Calculated properties

| Compound | Space group | Case | Functional | Remark | Result |
|---|---|---|---|---|---|
| near-interface O vacancy plus H at the 4H-SiC(0001)/Al<sub>2</sub>O<sub>3</sub> interface | - | 0.8 Å into the amorphous Al<sub>2</sub>O<sub>3</sub> from interface 1, the Si face (0001) of 4H-SiC against Al<sub>2</sub>O<sub>3</sub> | HSE06 | one site in one model; includes a wider rearrangement of the stack; not checked against measurements | passivation energy (negative if exothermic) relative to molecular H<sub>2</sub>, for E<sub>F</sub> at the 4H-SiC mid-gap -1.05 eV |
| A-lanthanum oxide | - | C<sub>O</sub> center, total magnetic moment 1 μB for q = +1 and 2 μB for q = 0, metastable configuration at q = +1 | DD-r2SCAN | one charge is never the lowest (negative U); a lower electronic state was found | (+/0) thermodynamic transition level above the valence band edge 2.30 eV; (+/0) thermodynamic transition level below the conduction band edge 3.73 eV |
| a-HfO<sub>2</sub> surface at a coverage of 6.7 OH/nm² | - | band of the O-H stretch of hydrogen-bonded OH bonded to two Hf (one mode per cell) at the reacting site after the step O-H* + SiMe3(NMe2) → O-SiMe3* + HNMe2, 1.2 nm² supercell | PBEsol | such values missed their lab check in r2SCAN+rVV10; one small patch, and a learned potential made the glass; the product may have lower forms | harmonic frequency 3230 cm^-1 |
| bare Al(111) surface | - | ordered monolayer of the thiol C8H18S (R-SH → RS* + ½ H2, R = octyl), Γ = 3.63 molecules nm⁻², 1/cell | rev-vdW-DF2 | - | tail gauche bond count 0 per cell; mean number of adsorbate–substrate bonds 2 per molecule; mean S_ads–Al_surf bond length 2.45 Å |
| pristine (110) face of RuAl | - | ordered monolayer of the alkyne C6H10 (R-C≡CH → RCC* + ½ H2, R = butyl), Γ = 3.19 molecules nm⁻², 2/cell | optB88-vdW on rev-vdW-DF2 geometries | this kind of calculation missed its lab check; r2SCAN+rVV10's magnetism here may be an artefact; such changes were mostly too negative; noisy by about 0.05 eV | work-function modification Δϕ due to the coating -1.13 eV |
| a-SiO<sub>2</sub> surface at a coverage of 4.1 OH/nm² | - | band of the antisymmetric deformation of CH3 bonded to O (6 modes per cell) at the reacting site before the step O-H* + O-Hf(OMe)3* → (O)2Hf(OMe)2* + MeOH (earlier: Hf(OMe)4 monomer binds at O-H and loses OMe as MeOH), 1.5 nm² supercell | rev-vdW-DF2 | not checked against measurements; one small patch, and a learned potential made the glass | infrared band strength per cell for out-of-plane polarisation 3.7 km/mol |
| Cu<sub>2</sub>O(111) (clean surface) | - | etch step F2(g) → F (on 1 Cu) + F (on 3 Cu), with the surface's Cu-Cu and Cu-Cu formed, and Cu-Cu and Cu-Cu parted (F2 breaking its F-F bond), 1.24 nm² supercell | HSE06-D3(BJ)//r2SCAN+rVV10 | a state is metallic, and so sensitive to the k-mesh; its electronic state is in doubt; the surface is metastable, as it has a lower form | theoretical gap between the highest occupied and lowest unoccupied levels of the thin slab with adsorbed products, including surface states 0.54 eV |
| B on Si's site with added H near the interface of HfO2/SiO2 on Si0.75Ge0.25(001) strained to Si | - | 7.3 Å into the Si0.75Ge0.25 from interface 1, the upper (001) face of Si0.75Ge0.25 against SiO2 | HISS | one site in one model; one charge is only metastable; the passivant doesn't stay bonded at the defect; the same calculation in HSE06 missed its lab check | 0/-2 CTL relative to the Si<sub>0.75</sub>Ge<sub>0.25</sub> VBM 1.43 eV; -1/-2 CTL relative to the Si<sub>0.75</sub>Ge<sub>0.25</sub> VBM 1.41 eV |
| the reaction MoO2Cl2* + SiCl3* → MoO2Cl* + SiCl4* on Si-terminated Mo5Si3(110) | - | - | rev-vdW-DF2 | - | r(Mo···Cl) of the scissile bond in the transition structure 2.66 Å; Cl-Si separation at the saddle point for the nascent bond 2.65 Å; imaginary frequency of the transition state (magnitude, rigid slab) 93 cm^-1; net QTAIM charge on the adsorbate in the transition state -3.15 e; ΔZPE‡ (forward) -0.03 eV |
| tantalum carbide | Fm-3m | iodine trapped by the tantalum vacancy, iodine with 6 C in its first coordination shell | r2SCAN+rVV10 on rescaled r2SCAN geometries | not checked against measurements; the small cell strains the interstitial, raising its energy | vacancy trapping energy of interstitial iodine neglecting zero-point energy (positive when trapping is favorable) 7.56 eV; vacancy trap binding energy for the iodine interstitial (attraction positive, r2SCAN ZPVE included) 7.57 eV |
| trimolybdenum silicide | Pm-3n | Fe<sub>Si</sub> center | PBEsol on r2SCAN geometries | not checked against measurements | solution energy of Fe relative to bulk Fe and bulk Si 1.76 eV |
| amorphous indium gallium oxide with an atomic In:Ga ratio of 1:2 | - | O atom (bonded to 1 In and 3 Ga; 2.82 Å from the defect) at interstitial H (charge -1; as a hydroxyl; nearest metals In at 2.5 Å, In at 2.5 Å, In at 2.5 Å, Ga at 2.9 Å and Ga at 3.1 Å) | HSE06 on r2SCAN geometries | such values missed their lab check; a learned potential made the glass; metals trap two of the electrons, and in HSE06 such forms are almost never as stable as charge +1; includes a lasting rearrangement of the glass | oxygen-17 quadrupolar coupling C_Q -2.77 MHz |
| ZrN(100) surface carrying 19.1 adsorbed chlorine atoms per nm², with no adsorbates beforehand | - | reaction HCl(g) → Cl(surface) + 1/2 H2(g), surface unit cell of 0.84 nm² | r2SCAN+rVV10 | not checked against measurements; a rebuilt layer, which a real surface needn't reach; its electronic state is in doubt; the slab may be too thin | average reaction energy from zero to this coverage -1.54 eV |
| Pd(111) with adsorbed SiF<sub>4</sub> and no other surface species or termination layer | - | not dissociated, surface concentration 0.95E14 cm-2 | vdW-DF2 | the same calculation in r2SCAN+rVV10 missed its lab check | E<sub>ads</sub> (negative for stable adsorption) -0.24 eV |
| ordered Ga<sub>0.5</sub>Al<sub>0.5</sub>Sb | P-4m2 | In<sub>Al</sub> center, ordered alloy | r2SCAN+rVV10 | - | indium Bader net charge at a total defect charge of 0 0.50 e |
| amorphous indium zinc oxide with an atomic In:Zn ratio of 1:2 | - | O atom (neighbours Zn at 1.91 Å (which has 4 O), Zn at 1.93 Å (4 O), In at 2.15 Å (5 O); 3.14 Å from the defect) at an O vacancy (charge +2; the missing O was bonded to 1 In and 3 Zn; nearest metals Zn at 2.5 Å, In at 2.8 Å, Zn at 2.9 Å, Zn at 3.0 Å and Zn at 3.1 Å) | LAK on r2SCAN geometries | such values missed their lab check; a learned potential made the glass | oxygen-17 quadrupolar coupling C_Q 4.95 MHz; asymmetry parameter η of the electric field gradient tensor 0.56 |
| yttrium-doped HfO<sub>2</sub>, monoclinic P21/c polymorph, 6.25% cation-site substitution, 1.56% of O sites vacant as compensation | - | epitaxial constraint: polar phase (111), biaxial strain +3%, orientation of lowest energy for this phase, 1 SQS, Hf<sub>30</sub>Y<sub>2</sub>O<sub>63</sub> | HSE06 on r2SCAN+rVV10 geometries | not checked against measurements | relative energy with respect to the ferroelectric Pca2_1 film -35.8 meV per formula unit |
| MgSiO<sub>3</sub> (amorphous) | - | reaction Si-O + H2 → Si-H + H-O of one molecule with one Si-O bond, single typical site, bond length 1.73 Å, target Si coordination: 4 O, leaving O coordination: 2 Si and 1 Mg, angles to the bond at O: 94°, 158° | transition-state theory on r2SCAN+rVV10 | not checked against measurements; a learned potential made the glass; other bonds change too; may be several orders of magnitude too high; the search is unsure in glasses with a metal; rough, as the saddle's unstable mode wasn't resolved; a higher saddle may lie on the way; no tunnelling or back reaction | log₁₀ k (k in s⁻¹, from the reactant complex, 25 °C) -12.4; log10 of the number of reactions per bond per second at 25 °C when equilibrated with the gas at 1 bar -39.1 |
| amorphous InGaZnO4 with 6.9 OH per nm² | - | band of the Ga-O stretch of OH bonded to Ga (mixed with the bend of OH bonded to two Zn; the lower in wavenumber of 2 such; one mode per cell), 1.2 nm² cell | r2SCAN+rVV10 | one small patch, and a learned potential made the glass | relative contribution of the named vibration to the band 58 % |
| bare, unpassivated (10-10) GaN | - | surface Ga atom (bonded to 3 N, and to Cl of the adsorbate; 0.1 Å below the adsorbate-free surface's top heavy atom; one of 2 alike) beside intact adsorbed TiCl4, at a coverage of 1.01/nm² | r2SCAN on r2SCAN+rVV10 geometries | partly dissociated, with a bond stretched by over 18% | initial-state Bader charge of Ga (no core hole) 1.60 e; final-state partial charge on Ga from Bader analysis, including the charge of the core hole 1.89 e |
| H-passivated Si(110) (initially one H per top-layer Si) with HCl added at a coverage of 1.6 nm⁻² | - | recoil ejection of SiHCl2 from the surface, surface-normal impulse toward the vacuum on all of SiHCl<sub>2</sub>, linked to the slab by 1 Si–Si bond, its Si located 1.09 Å below the uppermost atom, 1.25 nm² cell at 0 K | PBEsol on r2SCAN geometries | the same calculation in r2SCAN missed its lab check on differences between elements' cohesive energies | ΔE for removal of neutral SiHCl<sub>2</sub> to infinity (all atoms frozen) 2.92 eV |
| hydroxylated monoclinic ZrO2(001), with 7.5 bridging OH per nm² | - | etch step *Zr + *OH + HF(g) + HF(g) → *Zr-F + HF(g) + H2O(g) (HF turning OH into H2O, with a second HF as the proton's relay), 1.07 nm² cell | r2SCAN+rVV10 | not checked against measurements; a better way to the gas may need less; no saddle was found; the barrier from the intact adsorbed state is unknown | overall activation energy (maximum energy rise from any state to any later state, desorption included) 2.04 eV |
| In<sub>0.5</sub>Ga<sub>0.5</sub>As(110) (clean surface) | - | etch step *Ga + *AsH2 + HBr(g) → *Ga-Br + AsH3(g) (HBr turning AsH2 into AsH3, with its Br going to Ga; once the site has reacted with 2 HBr), 1.46 nm² supercell | HSE06-D3(BJ)//r2SCAN+rVV10 | not checked against measurements; other bonds change too; the alloy is an ordered stand-in | ΔE<sub>rxn</sub> (separated reactants → separated products, best site found) -0.70 eV |
| a-InGaZnO (In:Ga:Zn = 3:1:1) | - | O atom (bonded to 3 In and 1 Zn; 2.64 Å from the defect) at an O vacancy holding one H (charge +1; as H on metal; the missing O was bonded to 2 In and 2 Zn; nearest metals Zn at 1.7 Å, Zn at 1.8 Å, In at 2.5 Å, In at 2.7 Å and Zn at 3.6 Å) | r²SCAN | not checked against measurements; a learned potential made the glass; without the cell's charged background, about 0.2 eV higher per unit of positive charge; with the core hole its sign may differ | initial-state O 1s core-level shift (CLS) from the mean O binding energy in the defect-free film 0.51 eV; initial-state oxygen 1s core-electron binding energy minus that of the same atom without the defect 0.43 eV |
| HfSiO<sub>4</sub> (amorphous) | - | reaction Si-O + CH3OH → Si-OCH3 + H-O of one molecule with one Si-O bond, single typical site, bond length 1.66 Å, target Si coordination: 4 O, leaving O coordination: 1 Si and 2 Hf, angles to the bond at O: 100°, 101° | PBE0-D3(BJ) on r2SCAN+rVV10 geometries | barely checked against measurements; a learned potential made the glass; other bonds change too; probably about 0.2 eV too low, to judge by coupled cluster on molecules; the search is unsure in glasses with a metal; the highest of 2 saddles; includes the molecule's move from another atom, where it may react more easily; a higher saddle may lie on the way | activation barrier ΔE‡ referenced to the molecule's most stable precursor state at the bond 2.11 eV |
| wurtzite aluminum nitride | - | Y<sub>Al</sub>–Si<sub>Al</sub> pair, charge state -1, C1 symmetry | r²SCAN | - | mean Si–N distance (defect Si to 3 N neighbours) 1.824 Å; total spin moment m<sub>spin</sub> 0 μB |
| zincblende indium phosphide | - | Rh<sub>In</sub> center, minimum-energy configuration at every charge state | HSE06 | the spin is unsure | (+/0) thermodynamic transition level above the valence band edge 0.48 eV; pressure coefficient of ε(+1/0) − E<sub>V</sub> -3 meV/GPa; pressure derivative of the (+1/0) level depth below the conduction-band minimum 92 meV/GPa |
| Ni2Al3 | P-3m1 | D513 structure, in shear on (11-20) along [0001], other stresses relaxed | r²SCAN | the indices depend on the axes' setting, which may be turned 180° about c from the usual one | length of the most stretched Al–Al bond at 17.5% shear strain 3.014 Å; length of the most stretched Al–Al bond at 19.2% shear strain 3.080 Å; length of the most stretched Al–Al bond at 21% shear strain 3.199 Å |
| aqueous-phase scission of the scandium–oxygen bond in Sc(OH)F(H<sub>2</sub>O)-OSc(OH)<sub>2</sub>(H<sub>2</sub>O) (a molecular model for Sc<sub>2</sub>O<sub>3</sub>) by the OH⁻ ion | - | 3 additional explicit water molecules, 1 M etchant, hydrolysis | r2SCAN-D4/SMD//B3LYP-D4 | this method missed its lab check; the metal has fewer neighbors than in many solids, so may react far more easily than its film; the metal may hold too few waters; ωB97M-V's barriers on metals are below measured ones; forms with a further bridge, which can be much lower, were left out | activation free energy at 25 °C (largest rise from the reactants or any earlier minimum) 32.2 kJ mol⁻¹; per-bond log10 TST rate (rate in s⁻¹) for 1 M etchant at T = 25 °C 7.2 |
| zincblende gallium arsenide | F-43m | F<sub>As</sub> center, 0 charge state, C_2v configuration | PBEsol at r2SCAN's lattice | - | F–Ga separation averaged over 2 neighbours of the defect's fluorine atom (64-site supercell, single-k-point sampling) 2.045 Å |
| wurtzite zinc oxide | P6<sub>3</sub>mc | V<sub>O</sub>–S<sub>O</sub> pair, total magnetic moment 0 μB for q = +2 and 1 μB for q = +1, metastable configuration at q = +1 | DD-r2SCAN | one charge is never the lowest (negative U); such values missed their lab check | E<sub>abs</sub> for electron photoemission to the conduction band from q = +1 (vertical) 2.22 eV; E<sub>em</sub> for hole capture at q = +1 (vertical, if radiative) 1.13 eV |
| a-InGaZnO (In:Ga:Zn = 2:3:1) | - | In atom (bonded to 4 O at 2.05 to 2.14 Å), defect-free, melt-quenched sample 3 | r2SCAN with semicore states | such values missed their lab check, which had only other elements; a learned potential made the glass; the sign means little, as η is near 1 | ¹¹⁵In NMR quadrupolar coupling parameter C_Q -293 MHz |